Computed values

Q: What does DFT (PBE) give for HgSn4S5 [I4/mmm]?
A: The density of states within about 0.2 eV of the Fermi level is 0.225 states/eV per atom.

Q: What does r2SCAN+rVV10 give for Si5C4Ge [R3m]?
A: The density of states within about 0.2 eV of the Fermi level is 0.203 states/eV per atom.

Q: What does PBE+D3(BJ) give for Zr2S2SeTe [P3m1, #156]?
A: The density of states within about 0.2 eV of the Fermi level is 0.526 states/eV per atom.

Q: What does DFT (PBE) give for intermetallic In3CuSn2 [Immm, #71] (at the lattice parameters of Ag3CuSn2)?
A: The density of states within about 0.2 eV of the Fermi level is 0.409 states/eV per atom.

Task: estimate the DFT (PBE) result for intermetallic NbMo [Pm-3m, #221].
Answer: density of states within about 0.2 eV of the Fermi level 0.587 states/eV per atom, mean Fermi velocity 8.372 10⁵ m/s, shear modulus (Hill average) 80.41 GPa, Young's modulus (Hill average) 214.6 GPa, elastic constant C11 377.1 GPa and elastic constant C12 135.4 GPa

Task: estimate the DFT (r2SCAN) result for Te [Pm-3m, #221] (-1% uniaxial deformation along [110]).
Answer: density of states within about 0.2 eV of the Fermi level 0.560 states/eV per atom, mean Fermi velocity 15.68 10⁵ m/s, energy relative to the unstrained cell 0.192 meV/atom and uniaxial stress, positive in tension -0.199 GPa

Q: What does DFT (r2SCAN) give for VAl [P4/mmm] (on the lattice of TiAl)?
A: The density of states within about 0.2 eV of the Fermi level is 0.775 states/eV per atom, the mean Fermi velocity is 3.775 10⁵ m/s, the spin polarisation near the Fermi level is 2.73 % and the largest spin moment on one atom is 0.201 μB.

Task: estimate the optB88-vdW result for Pt2Si3C3Sn2 [P3m1] (on the lattice of Ge2Si3C3Sn2).
Answer: density of states within about 0.2 eV of the Fermi level 0.357 states/eV per atom

Task: estimate the r2SCAN+rVV10 result for 1T-PdTe2.
Answer: density of states within about 0.2 eV of the Fermi level 0.462 states/eV per atom and mean Fermi velocity 6.681 10⁵ m/s

Q: What does DFT (PBEsol) give for FeTi2S2Se2 [C2/m, #12] (at 10 GPa)?
A: The density of states within about 0.2 eV of the Fermi level is 0.467 states/eV per atom.

Task: estimate the DFT (PBE) result for CuPt-type Ga2AsSb (-1% uniaxial deformation along [1-100]).
Answer: density of states within about 0.2 eV of the Fermi level 0.030 states/eV per atom, energy relative to the unstrained cell 0.749 meV/atom and uniaxial stress, positive in tension -0.822 GPa

Task: estimate the DFT (LDA) result for In2GaTe2Se [Immm, #71].
Answer: density of states within about 0.2 eV of the Fermi level 0.347 states/eV per atom

Task: estimate the LAK result for ZrTiMo2Si4 (zirconium titanium molybdenum silicide) [Pmm2, #25] (-1% uniaxial deformation along [001]).
Answer: density of states within about 0.2 eV of the Fermi level 0.493 states/eV per atom

Task: estimate the optB88-vdW result for WZrSe4 (tungsten zirconium selenide) [P-6m2, #187] (remark: doubtful).
Answer: density of states within about 0.2 eV of the Fermi level 0.181 states/eV per atom

Q: What does DFT (PBEsol) give for ZrMoN2 (zirconium molybdenum nitride) [P-3m1, #164] (+1.5% biaxial strain parallel to (0001), zero out-of-plane strain) (remark: doubtful)?
A: The density of states within about 0.2 eV of the Fermi level is 0.353 states/eV per atom.

Task: estimate the vdW-DF-cx result for KHgCl3 (potassium mercury chloride) [Pm-3m, #221] (at the lattice parameters of KCdCl3).
Answer: density of states within about 0.2 eV of the Fermi level 0.046 states/eV per atom